{"formula": "Ta substitution for Si at the Si-terminated CoSi₂(111) ∥ bilayer graphene CSL interface", "case": "one solute atom per 1.10 nm², matched at 3:7 surface cells, rotated by 10.9°, graphene strained by 0.1% and 0.1%", "xc": "r2SCAN+rVV10", "remark": "not checked against measurements; an idealized interface, with no sites tried inside the graphene", "E_seg,min (from a substitutional site in bulk CoSi₂, negative if bound) [eV]": -0.29}
{"formula": "Al replacing Si at the CoSi₂(111)/Ta(110) coincidence interface (Si-terminated CoSi₂, bcc Ta)", "case": "one solute atom per 1.22 nm², matched at 5:8 surface cells, rotated by 24.7°, Ta strained by 0.5% and -1.5%", "xc": "RPBE", "remark": "not checked against measurements; an idealized interface, with no sites tried inside the Ta", "E_seg,min (from a substitutional site in bulk CoSi₂, negative if bound) [eV]": -0.31}